{"compound": "(100)-oriented tetragonal LaGaAl3 surface", "space_group": "I4mm, tetragonal", "system": "4.3 Å film", "method": "hybrid DFT (HSE06)", "calculated band gap [eV]": 0.00}
{"compound": "PtCuPS2", "space_group": "Cmc21", "method": "DFT (r2SCAN)", "length of lattice vector a [Å]": 3.685, "b-axis length [Å]": 15.70, "lattice parameter c [Å]": 5.735}
{"compound": "orthorhombic Hf2GeSiO8", "space_group": "Cmm2, orthorhombic", "system": "substitutional zirconium on the hafnium site (site 1 of 2), 1 in 8", "method": "HSEsol", "calculated largest eigenvalue gap in the neighborhood of the Fermi level [eV]": 4.441, "calculated highest occupied to lowest unoccupied eigenvalue gap [eV]": 4.441}
{"compound": "SrPuO4", "space_group": "R-3m", "system": "neutral O vacancy (10-fold site), 24-atom cell, from the pure elements", "method": "MACE-MPA-0 (machine-learned potential)", "energy of formation [eV]": -0.39}
{"compound": "monoclinic Pt4SSe4Te3", "space_group": "Pm, monoclinic", "system": "neutral vacancy on the platinum sublattice (site 3 of 4), 24-atom cell", "method": "MVS", "density of states N(E) averaged over approximately EF ± 0.4 eV [states/eV per atom]": 0.245}
{"compound": "(010)-oriented orthorhombic In5PAs3Sb surface", "space_group": "Imm2, orthorhombic", "system": "8.7 Å film", "method": "DFT (r2SCAN)", "specific surface energy [J/m2]": 0.54}
{"compound": "trigonal IrCoCu2Al6", "space_group": "P3m1, trigonal", "method": "MS0", "density of states N(E) averaged over approximately EF ± 0.4 eV [states/eV per atom]": 0.279}
{"compound": "La3GeN", "system": "(100) surface slab, about 10 Å thick (on the ordered crystal's own axes), with Lu for the outermost La", "method": "HSE12s", "remark": "doubtful: this k-mesh is coarse for a metal", "workfunction [eV]": 2.31}
{"compound": "tetragonal Ca2TeF2", "space_group": "I4/mmm, tetragonal", "system": "substitutional silver on the calcium site, 1 in 10", "method": "hybrid DFT (HSE06)", "calculated largest eigenvalue gap in the neighborhood of the Fermi level [eV]": 1.665, "calculated highest occupied to lowest unoccupied eigenvalue gap [eV]": 0.000}
{"compound": "FeGa5", "space_group": "I4/mcm", "system": "Si substituting for Ga (2-fold site), 1 in 20", "method": "DFT (PBEsol)", "length of lattice vector a [Å]": 6.282, "lattice parameter c [Å]": 9.299, "average distance from the impurity site to the 2 nearest atoms [Å]": 2.228, "relative change in volume per atom [%]": -0.912}
{"compound": "(11-20)-oriented trigonal CoNiW2P4 surface", "space_group": "P-3m1, trigonal", "system": "8.2 Å film", "method": "HISS", "calculated band gap [eV]": 0.00}
{"compound": "(100)-oriented monoclinic Sc6GeTe5 surface", "space_group": "C2/m, monoclinic", "system": "10.0 Å film", "method": "SOGGA", "density of states N(E) averaged over approximately EF ± 0.2 eV [states/eV per atom]": 0.695}
{"compound": "(100)-oriented tetragonal NbWMo3 surface", "space_group": "I4mm, tetragonal", "system": "11.1 Å film", "method": "hybrid DFT (HSE06)", "remark": "doubtful: it includes the strain energy of another functional's geometry", "specific surface energy [J/m2]": 3.85}
{"compound": "tetragonal Nb5CrMn4", "space_group": "P4/mmm, tetragonal", "method": "AM05", "magnetic moment [μB per atom]": 0.05}
{"compound": "orthorhombic HgZn4S3Se2", "space_group": "Imm2, orthorhombic", "system": "neutral selenium antisite on the sulfur site (site 3 of 3), 30-atom cell, from the pure elements", "method": "r2SCAN+rVV10", "energy of formation [eV]": 0.29}
{"compound": "(100)-oriented tetragonal LaFeSn3 surface", "space_group": "I4mm, tetragonal", "system": "7.0 Å film", "method": "hybrid DFT (HSE06)", "calculated band gap [eV]": 0.00}
{"compound": "Hf6ZnSn2", "system": "(10-10) surface slab, about 13 Å thick (on the ordered crystal's own axes), with Sb for the outermost Sn", "method": "HSEsol", "density of states N(E) averaged over approximately EF ± 0.2 eV [states/eV per atom]": 0.627}
{"compound": "KNa2P", "system": "(110) surface slab, about 8 Å thick (on the ordered crystal's own axes)", "method": "DFT (r2SCAN)", "VBM depth below vacuum [eV]": 3.10}
{"compound": "InSb2Te4", "system": "neutral vacancy on the indium sublattice in a sheet, 28-atom cell", "method": "DFT (r2SCAN)", "density of states N(E) averaged over approximately EF ± 0.4 eV [states/eV per atom]": 0.272}
{"compound": "Zr3RuO", "system": "(110) surface slab, about 9 Å thick (on the ordered crystal's own axes), with Sn for the outermost Zr", "method": "DFT (LDA)", "workfunction [eV]": 4.28}
{"compound": "VOF2", "space_group": "Pnn2", "method": "optPBE-vdW", "calculated largest eigenvalue gap in the neighborhood of the Fermi level [eV]": 2.492, "calculated highest occupied to lowest unoccupied eigenvalue gap [eV]": 0.527}
{"compound": "(100)-oriented orthorhombic Sc2InN3 surface", "space_group": "Pmmn, orthorhombic", "system": "9.6 Å film", "method": "r2SCAN+D3(BJ)+SOC", "VBM depth below vacuum [eV]": 4.07}
{"compound": "monoclinic Mg2Cd2STe3", "space_group": "Cm, monoclinic", "method": "TASK", "hole conductivity effective mass (directional harmonic mean) [m_0]": 0.463}
{"compound": "monoclinic Ba2SrB2O6", "space_group": "C2/m, monoclinic", "system": "neutral lithium at an interstitial site, 33-atom cell", "method": "DFT (PBEsol)", "remark": "doubtful: the cell isn't fully relaxed", "net μ_spin per cell [μB]": 0.925, "largest single-site spin moment (m_max) [μB]": 0.058}
{"compound": "CaIr2SiGe", "space_group": "P4/nmm", "method": "DFT (LDA)", "calculated band gap [eV]": 0.00}
{"compound": "cubic Sr2TiAlO6", "space_group": "Fm-3m, cubic", "system": "neutral vacancy on the oxygen sublattice, 40-atom cell", "method": "DFT (r2SCAN)", "average nearest-neighbor outward relaxation at the defect site [Å]": 0.149, "maximum host-atom displacement [Å]": 0.158}
{"compound": "Sc3Ge4", "space_group": "Cmcm", "system": "neutral Ge interstitial, 42-atom cell", "method": "DFT (PBEsol)", "density of states N(E) averaged over approximately EF ± 0.4 eV [states/eV per atom]": 0.369}
{"compound": "monoclinic TaPd3", "space_group": "P21/m, monoclinic", "method": "r2SCAN+SOC", "calculated band gap [eV]": 0.00}
{"compound": "Cd8TeSe4S3", "space_group": "P3m1", "method": "hybrid DFT (HSE06)", "calculated band gap [eV]": 1.66}
{"compound": "monoclinic Mo2S2SeTe", "space_group": "Cm, monoclinic", "system": "2D form, 1 layer", "method": "r2SCAN+D3(BJ)", "heat of formation [eV per atom]": -0.69}
{"compound": "triclinic CuC3NH4I", "space_group": "P-1, triclinic", "system": "2D form, 1 layer", "method": "rVV10", "calculated band gap [eV]": 0.86}
{"compound": "cubic YAgPd6O8", "space_group": "Pm-3, cubic", "system": "neutral vacancy on the oxygen sublattice, 32-atom cell", "method": "hybrid DFT (HSE06)", "calculated largest eigenvalue gap in the neighborhood of the Fermi level [eV]": 0.528, "calculated highest occupied to lowest unoccupied eigenvalue gap [eV]": 0.528}